Calculated properties

With r2SCAN+rVV10 shifted to the HSE06 gap, we obtain for Na2HgSnCl6 (R3) a static refractive index n(0) of 1.97, an electronic dielectric constant of 3.89, an optical constant n at 589 nm of 2.10, a static electronic birefringence of 0.001, a birefringence value (Δn) at λ = 589 nm of 0.008 and an Abbe number (ν_d) of 6.6. Calculations on BaCo(CO3)F2 (P63) with r2SCAN+U shifted to the HSE06 gap yield a static refractive index n(0) of 1.68, an electronic dielectric constant of 2.81, an optical constant n at 589 nm of 1.69, a static electronic birefringence of 0.108, a birefringence value (Δn) at λ = 589 nm of 0.115 and an Abbe number (ν_d) of 59. With r2SCAN shifted to the HSE06 gap, we obtain for double perovskite Sr2EuRuO6 a static refractive index n(0) of 2.26, an electronic dielectric constant of 5.12, an optical constant n at 589 nm of 2.45, a static electronic birefringence of 0.045, a birefringence value (Δn) at λ = 589 nm of 0.109 and a direct absorption onset at α = 1 μm⁻¹ of 2.52 eV. Calculations on Sr2CuO2I (R-3m) with r2SCAN shifted to the HSE06 gap+SOC yield a static refractive index n(0) of 1.90, an electronic dielectric constant of 3.61, an optical constant n at 589 nm of 1.95, a static electronic birefringence of 0.029, a birefringence value (Δn) at λ = 589 nm of 0.042 and an Abbe number (ν_d) of 23. With r2SCAN shifted to the HSE06 gap, we obtain for RbLiDy2O4 (Cmcm) a static refractive index n(0) of 1.85, an electronic dielectric constant of 3.41, an optical constant n at 589 nm of 1.87, a static electronic birefringence of 0.032, a birefringence value (Δn) at λ = 589 nm of 0.036 and an Abbe number (ν_d) of 43. With r2SCAN shifted to the HSE06 gap, we obtain for LiSrP (P63/mmc) a static refractive index n(0) of 2.62, an electronic dielectric constant of 6.89, an optical constant n at 589 nm of 3.03, a static electronic birefringence of 0.216, a birefringence value (Δn) at λ = 589 nm of 0.503 and a direct absorption onset at α = 1 μm⁻¹ of 2.21 eV. With r2SCAN+rVV10 shifted to the HSE06 gap, we obtain for C15H7F3N2OS (P-1) a static refractive index n(0) of 1.79, an electronic dielectric constant of 3.20, an optical constant n at 589 nm of 1.85, a static electronic birefringence of 0.358, a birefringence value (Δn) at λ = 589 nm of 0.416 and an Abbe number (ν_d) of 17. With r2SCAN shifted to the HSE06 gap, we obtain for Na2BeGe2O6 (Fdd2) a static refractive index n(0) of 1.62, an electronic dielectric constant of 2.64, an optical constant n at 589 nm of 1.64, a static electronic birefringence of 0.007, a birefringence value (Δn) at λ = 589 nm of 0.006 and an Abbe number (ν_d) of 52. Calculations on BaAu2GeSe4 (I222) with r2SCAN+rVV10 shifted to the HSE06 gap yield a static refractive index n(0) of 2.75, an electronic dielectric constant of 7.57, an optical constant n at 589 nm of 3.15, a static electronic birefringence of 0.229, a birefringence value (Δn) at λ = 589 nm of 0.369 and a direct absorption onset at α = 1 μm⁻¹ of 2.16 eV. Calculations on HgIr2O6 (C2/m) with r2SCAN shifted to the HSE06 gap yield a static refractive index n(0) of 4.50, an electronic dielectric constant of 20.3, an optical constant n at 589 nm of 1.55, a static electronic birefringence of 2.471, a birefringence value (Δn) at λ = 589 nm of 0.658 and a direct absorption onset at α = 1 μm⁻¹ of 0.97 eV. With r2SCAN shifted to the HSE06 gap, we obtain for LiBa2IO6 (Fm-3m) a static refractive index n(0) of 1.88, an electronic dielectric constant of 3.53, an optical constant n at 589 nm of 1.91, an Abbe number (ν_d) of 47, a direct absorption onset at α = 1 μm⁻¹ of 4.94 eV and a calculated energy difference ΔE (absorption onset minus band gap) of 0.73 eV. With r2SCAN shifted to the HSE06 gap, we obtain for K2Re3Se6 (C2/c) a static refractive index n(0) of 2.87, an electronic dielectric constant of 8.22, an optical constant n at 589 nm of 3.26, a static electronic birefringence of 0.085, a birefringence value (Δn) at λ = 589 nm of 0.135 and a direct absorption onset at α = 1 μm⁻¹ of 2.26 eV.